clean InAs(110), reaction Ga(C2H5)3(g) → Ga(C2H5)2* + C2H5* (dissociative adsorption; Ga(C2H5)2 goes to the As atom and C2H5 to the In atom) at two bonded surface atoms (bare In and bare As), 1.57 nm² cell; RPBE//r2SCAN+rVV10 (remark: r2SCAN+rVV10 missed its lab check on barriers; a higher saddle may lie on the way; a lower path may exist); E_a from the adsorbed state 0.50 eV; energy of the transition state above the separated reactants 0.66 eV; activation energy for the back reaction 0.54 eV; max(E_j − E_i) over all states i and later states j of the reaction path 0.66 eV